Computed values

With r²SCAN, we obtain for monoclinic Mg3Ni2O6 in C2 a ΔE_f of -2.06 eV atom⁻¹. Calculations on orthorhombic V6O13 in Fmmm with r²SCAN yield a ΔE_f of -2.58 eV atom⁻¹. Measurements on V6O13 (C2/m) find a formation enthalpy of -1062 kcal/mol (298 K). With r2SCAN+D4, we obtain for triclinic P2SeSBr4 in P1 a ΔE_f of -0.30 eV atom⁻¹. Calculations on orthorhombic Co2O(PO4) in Pnma with r2SCAN+U yield a ΔE_f of -1.84 eV atom⁻¹. Calculations on tetragonal PbTa2O6 in P4/mmm with r²SCAN yield a ΔE_f of -2.73 eV atom⁻¹. Calculations on NiMoF6 in Fm-3m with r²SCAN yield a ΔE_f of -2.50 eV atom⁻¹. With r²SCAN, we obtain for monoclinic Mg2Al2O5 in P2_1 a ΔE_f of -3.08 eV atom⁻¹. With r2SCAN+rVV10, we obtain for SbC2F3 in Pm a ΔE_f of -1.65 eV atom⁻¹. With r²SCAN, we obtain for hexagonal SrZnSi2N4 in P6_322 a ΔE_f of -1.17 eV atom⁻¹. Calculations on tetragonal Li2Ti3Al5 in P4/mmm with r²SCAN yield a ΔE_f of -0.33 eV atom⁻¹. Calculations on orthorhombic SrCaPt in Pnma with r²SCAN yield a ΔE_f of -0.78 eV atom⁻¹. With r2SCANh, we obtain for tetragonal CsTaN2 in I-42d a ΔE_f of -1.13 eV atom⁻¹.